Compound, Symmetry, System, Method, Remark, ⁹¹Zr anisotropic hyperfine coupling constant b (A∥ = a + 2b) [MHz]
ordered Hf0.5Zr0.5O2, "Pc, monoclinic", "hydrogen in an interstitial position (H_i), polar orthorhombic phase, Hf and Zr in alternate (001) planes, charge 0, spin 1/2, about C1 symmetry, nucleus: Zr with 7 O at 2.03 to 2.29 Å, 3.55 Å from the atom with the most spin", DD-PBE0 on HSE06 geometries, "hardly checked against measurements for such a metal; this charge is never the stable one; the orbital term is left out, and may be large; the isotropic part lacks core polarization", -0.71
monoclinic zirconium oxide, "P21/c, monoclinic", "complex of fluorine in an interstitial position and hydrogen in an interstitial position (F_i–H_i), charge -1, spin 1/2, about C1 symmetry, nucleus: Zr with 7 O at 2.08 to 2.27 Å, 3.24 Å from the atom with the most spin", HSE06, "hardly checked against measurements for such a metal; this charge is never the stable one; the orbital term is left out, and may be large; the isotropic part lacks core polarization", -5.37